At the r2SCAN with the coupling to phonons level, ZrNb7 (R-3m) shows a Sommerfeld coefficient γ in r2SCAN of 90.35 mJ/(mol K²).